Computed values

Formula & Case & Functional & Remark & Result \\
\hline
a shorted capacitor of wurtzite Al0.67Sc0.33N (0001) between Mo(110) electrodes & 8 cation planes thick, ordered alloy with zigzag chains of the rarer cation, bcc Mo strained to fit the film, abrupt single-domain model, with Pt in place of the metal of the electrode's first plane at its top interface, polarized away from the top interface, at the interface that the polarization points away from & r²SCAN+rVV10 & not checked against measurements; an electrode reconstructed & out-of-plane separation Δz between the film's outermost cations and the electrode's terminating plane 2.64 angstrom; interface-plane rumpling on the electrode side 0.31 angstrom; net charge of the nearer electrode half by Bader partitioning, normalised to interface area 1.06 e/nm²; average Bader charge per N atom in the film's outermost N layer -1.89 e; maximum protrusion of film nitrogen beyond the film's outermost cations 0.66 angstrom \\
shorted metal-ferroelectric-metal structure of Pca2_1 Hf0.5Zr0.5O2(001) with W(110) as top and bottom electrodes & 8 cation planes thick, ordered alloy, bcc W strained to fit the film, abrupt single-domain model, polarization counted from cubic fluorite, with Ru in place of the metal of the electrode's first plane at its top interface, polarized away from the top interface, at the interface that the polarization points away from & r²SCAN+rVV10 & not checked against measurements & out-of-plane separation Δz between the film's outermost cations and the electrode's terminating plane 2.84 angstrom; interface-plane rumpling on the electrode side 0.35 angstrom; net charge of the nearer electrode half by Bader partitioning, normalised to interface area 1.72 e/nm²; average Bader charge per O atom in the film's outermost O layer -1.17 e; maximum protrusion of film oxygen beyond the film's outermost cations 1.30 angstrom \\